Simulation summary

HSE06 on r2SCAN geometries run on amorphous In-Zn oxide (In:Zn = 1:2), O atom (bonded to 2 In and 2 Zn at 1.96 to 2.16 Å), defect-free, quenched sample 4 (remark: such values missed their lab check; a learned potential made the glass) finished: ¹⁷O C_Q = 0.74 MHz
HSE06 on r2SCAN geometries run on amorphous In-Zn-O with In:Zn = 5:1, O atom (bonded to 3 In and 1 Zn at 2.07 to 2.21 Å), undefected host, quenched structure no. 6 (remark: such values missed their lab check; a learned potential made the glass) finished: ¹⁷O C_Q = 3.12 MHz
r2SCAN run on a-InGaZnO (In:Ga:Zn = 2:3:1), O atom (bonded to 1 In and 2 Ga; 3.19 Å from the defect) at an O vacancy (charge 0; the missing O was bonded to 1 In and 2 Ga; nearest metals Ga at 1.5 Å, In at 1.9 Å, Ga at 2.4 Å, Ga at 3.3 Å and Ga at 3.7 Å) (remark: such values missed their lab check; a learned potential made the glass) finished: ¹⁷O C_Q = 4.05 MHz, EFG tensor asymmetry = 0.19
HSE06 on r2SCAN geometries run on a-InGaZnO (In:Ga:Zn = 4:1:1), O atom (bonded to 4 In; to 3 In without the defect; 3.93 Å from the defect) at an O vacancy (charge +2; the missing O was bonded to 3 In; nearest metals In at 2.3 Å, In at 2.4 Å, In at 2.8 Å, In at 3.6 Å and In at 3.6 Å) (remark: such values missed their lab check; a learned potential made the glass; includes a lasting rearrangement of the glass) finished: ¹⁷O C_Q = -1.44 MHz
HSE06 on r2SCAN geometries run on amorphous Ga-Zn-O with Ga:Zn = 2:1, O atom (bonded to 2 Ga and 1 Zn; 3.03 Å from the defect) at interstitial H (charge +1; as a hydroxyl; nearest metals Ga at 2.3 Å, Zn at 2.4 Å, Ga at 2.5 Å, Ga at 2.5 Å and Zn at 2.6 Å) (remark: such values missed their lab check; a learned potential made the glass) finished: ¹⁷O C_Q = 5.53 MHz
r2SCAN run on amorphous In-Ga-Zn oxide (In:Ga:Zn = 5:1:6), O atom (bonded to 2 In and 2 Zn; 3.52 Å from the defect) at an O vacancy with one H 2.4 Å away (charge -1; as H on metal; the missing O was bonded to 1 In and 2 Zn; the metals nearest to the vacant site are Zn at 1.5 Å, Zn at 1.6 Å, In at 2.4 Å, Zn at 2.8 Å and Zn at 2.9 Å) (remark: such values missed their lab check; a learned potential made the glass; it may ionize in a larger cell; metals trap two of the electrons, and in HSE06 such forms are almost never as stable as charge +1; the sign means little, as η is near 1) finished: ¹⁷O C_Q = -2.69 MHz, EFG tensor asymmetry = 0.93
r2SCAN run on a-InGaZnO (In:Ga:Zn = 3:2:1), O atom (bonded to 1 In, 1 Ga and 1 Zn at 1.82 to 2.07 Å), undefected host, quenched structure no. 7 (remark: such values missed their lab check; a learned potential made the glass) finished: ¹⁷O C_Q = 6.11 MHz, EFG tensor asymmetry = 0.36
r2SCAN run on a-InGaZnO (In:Ga:Zn = 3:1:1), O atom (bonded to 2 In and 2 Ga at 1.86 to 2.20 Å), undefected host, quenched structure no. 5 (remark: such values missed their lab check; a learned potential made the glass; the sign means little, as η is near 1) finished: ¹⁷O C_Q = -1.74 MHz, EFG tensor asymmetry = 0.94
r2SCAN run on a-InGaZnO (In:Ga:Zn = 1:1:2), O atom (bonded to 2 In and 1 Ga at 1.84 to 2.13 Å), undefected host, quenched structure no. 7 (remark: such values missed their lab check; a learned potential made the glass) finished: ¹⁷O C_Q = 5.12 MHz, EFG tensor asymmetry = 0.19
r2SCAN run on a-InGaZnO (In:Ga:Zn = 2:1:1), O atom (bonded to 3 In and 1 Zn; 2.98 Å from the defect) at an O vacancy (charge 0; the missing O was bonded to 1 In and 2 Ga; nearest metals In at 1.6 Å, Ga at 1.7 Å, Ga at 2.2 Å, Zn at 3.4 Å and Zn at 3.5 Å) (remark: such values missed their lab check; a learned potential made the glass; the sign means little, as η is near 1) finished: ¹⁷O C_Q = 1.83 MHz, EFG tensor asymmetry = 0.97
r2SCAN run on a-InGaZnO (In:Ga:Zn = 1:1:4), O atom (bonded to 2 In, 1 Ga and 1 Zn; 2.92 Å from the defect) at an O vacancy (charge 0; the missing O was bonded to 2 In and 2 Zn; nearest metals In at 1.5 Å, Zn at 1.8 Å, Zn at 2.2 Å, Ga at 3.0 Å and In at 3.1 Å) (remark: such values missed their lab check; a learned potential made the glass) finished: ¹⁷O C_Q = -1.71 MHz, EFG tensor asymmetry = 0.84
HSE06 on r2SCAN geometries run on amorphous In-Ga-O with In:Ga = 1:1, O atom (bonded to 1 In and 2 Ga at 1.89 to 2.12 Å), undefected host, quenched structure no. 7 (remark: such values missed their lab check; a learned potential made the glass) finished: ¹⁷O C_Q = 4.96 MHz
HSE06 on r2SCAN geometries run on amorphous In-Ga-O with In:Ga = 3:1, O atom (bonded to 4 In; to 3 In without the defect; 3.42 Å from the defect) at interstitial H (charge -1; as H on metal; nearest metals In at 1.9 Å, In at 1.9 Å, In at 2.4 Å, In at 3.1 Å and In at 3.2 Å) (remark: such values missed their lab check; a learned potential made the glass; usually not the lowest form at this charge) finished: ¹⁷O C_Q = 3.54 MHz
HSE06 on r2SCAN geometries run on amorphous In-Zn-O with In:Zn = 1:3, O atom (bonded to 1 In and 3 Zn; 3.10 Å from the defect) at two interstitial H from a split H2 (charge 0; as one H on metal and a hydroxyl; the metals nearest to either H are Zn at 1.6 Å, Zn at 1.7 Å, Zn at 2.5 Å, Zn at 2.5 Å and In at 2.7 Å) (remark: such values missed their lab check; a learned potential made the glass; includes a lasting rearrangement of the glass) finished: ¹⁷O C_Q = -2.67 MHz
LAK on r2SCAN geometries run on Ga2O3 in the amorphous phase, O atom (bonded to 3 Ga; 3.79 Å from the defect) at an O vacancy holding one H (charge +1; as H on metal; the missing O was bonded to 3 Ga; nearest metals Ga at 1.6 Å, Ga at 2.8 Å, Ga at 3.0 Å, Ga at 3.1 Å and Ga at 3.3 Å) (remark: such values missed their lab check; a learned potential made the glass) finished: ¹⁷O C_Q = 3.53 MHz
r2SCAN run on amorphous In-Ga-O with In:Ga = 1:2, O atom (bonded to 3 Ga at 1.89 to 1.93 Å), undefected host, quenched structure no. 4 (remark: such values missed their lab check; a learned potential made the glass) finished: ¹⁷O C_Q = 6.17 MHz, EFG tensor asymmetry = 0.59